DFT results

crystal & symmetry & case & theory & remark & result \\
\hline
portlandite CaH$_2$O$_2$ & - & (0001)-plane biaxial strain: +4.5% & PBE+D3(BJ) & - & energy relative to the unstrained structure 15.56 meV/atom; ⟨σ$_∥$⟩ (tension positive) 5.267 GPa \\
VTaO4 & P-4m2 & on the lattice of ScTaO4 & PBE & doubtful & largest local magnetic moment (spin contribution) 1.532 μ_B \\